{"compound": "PrNdF6", "space_group": "C2", "method": "r2SCAN", "shear modulus [GPa]": 49, "Young's modulus [GPa]": 130}
{"compound": "rhombohedral CoInGa₂B₄O₁₂", "space_group": "R3̄", "method": "r2SCAN", "bulk modulus [GPa]": 208}
{"compound": "rhombohedral Ag₂SiTeO₆", "space_group": "R3", "method": "r2SCAN+rVV10", "calculated band gap [eV]": 1.2}
{"compound": "cubic BiTlK₂Se₃", "space_group": "P2₁3", "method": "r2SCAN+rVV10", "bulk modulus [GPa]": 17}